First-principles data

1. CsTlK2I4 (cesium thallium potassium iodide) [P2/m, No. 10]: HISS B_0 12 GPa
2. FrCdCl3 (francium cadmium chloride) [P63/mmc, No. 194]: PET-MAD-S 1.6 (machine-learned potential) B_0 18 GPa
3. CaYB4 [P6/mmm]: DFT-PBEsol B_0 146 GPa
4. RuPdNi2Ge2 [P4mm]: MACE-MPA-0 (machine-learned potential) B_0 168 GPa
5. SrSnTe2 (strontium tin telluride) [R-3m, No. 166]: DFT-PBEsol B_0 40 GPa
6. Zn6Se5S [P31m, No. 157]: DFT-PBEsol B_0 67 GPa
7. ordered Mo0.375W0.625 [Pmm2, No. 25]: DFT-PBEsol B_0 301 GPa
8. Li2CdSiSe3Te [Cm, No. 8]: DFT-PBEsol B_0 35 GPa
9. CaTe2 (calcium telluride) [I4/mcm, No. 140]: PET-OMAD-S (machine-learned potential) B_0 39 GPa
10. intermetallic Cd3TiRh4 [P4/mmm, No. 123]: DFT-PBEsol B_0 177 GPa
11. Ti2MoAl5 [Pmmm]: MACE-MPA-0 (machine-learned potential) B_0 138 GPa
12. HfSnPtS6 (hafnium tin platinum sulfide) [P3m1, No. 156]: rVV10 B_0 43 GPa
13. Zn2BiSbO6 [R-3, No. 148]: PBEsol+U+D3(BJ) B_0 146 GPa
14. MgSnO3 (magnesium tin oxide) [Pm-3m, No. 221]: DFT-PBEsol B_0 167 GPa
15. NaCd2InSe2S2 [Fmm2, No. 42]: PET-MAD-S 1.6 (machine-learned potential) B_0 43 GPa
16. Zr2GaN (zirconium gallium nitride) [R-3m, No. 166]: DFT-PBEsol B_0 153 GPa
17. intermetallic Ru2CoAl4 [R-3m, No. 166]: DFT-HSE06 B_0 172 GPa
18. intermetallic AgIn5 [P4/mmm, No. 123]: DFT-HSE06 B_0 43 GPa
19. MgLi2SiSe4 [Pmn21, No. 31]: DFT-PBEsol B_0 36 GPa
20. RhCu3Al4 [P4/mmm]: DFT-PBEsol B_0 148 GPa
21. LaPt2In2B (lanthanum platinum indium boride) [P4/mmm, No. 123]: DFT-PBEsol B_0 127 GPa
22. Na2Mg2SbAs [P4mm, No. 99], 1 + 1 superlattice: PET-OMat-S (machine-learned potential) B_0 30 GPa
23. intermetallic Ni2AuSn [Fm-3m, No. 225]: MACE-MPA-0 (machine-learned potential) B_0 157 GPa
24. intermetallic Mg4LaZn [P4/mmm, No. 123]: MACE-MPA-0 (machine-learned potential) B_0 38 GPa
25. HfPS [P4/nmm, No. 129]: SG4 B_0 141 GPa
26. BeCd2SeTe2 [P3m1, No. 156]: PET-OMAD-S (machine-learned potential) B_0 46 GPa
27. Fe7CoN2 (iron cobalt nitride) [I4/mmm, No. 139]: DFT-PBEsol B_0 217 GPa
28. Ta5VC3 (tantalum vanadium carbide) [P3m1, No. 156]: DFT-PBEsol B_0 263 GPa
29. Ba2P [Fm-3m]: PET-OMat-S (machine-learned potential) B_0 28 GPa
30. LaCu3Ge (lanthanum copper germanide) [Cm, No. 8]: PET-OMat-S (machine-learned potential) B_0 91 GPa
31. intermetallic Ni2AgSn [P63/mmc, No. 194]: PET-OMat-S (machine-learned potential) B_0 118 GPa
32. TiCuAl4 [I4/mmm]: PET-MAD-S 1.6 (machine-learned potential) B_0 75 GPa